{"formula": "Pb5Zr2Ti3O15 (PZT 40/60)", "sg": "Cmm2, no. 35", "xc": "HSE06", "ΔE_f [eV/atom]": -2.4}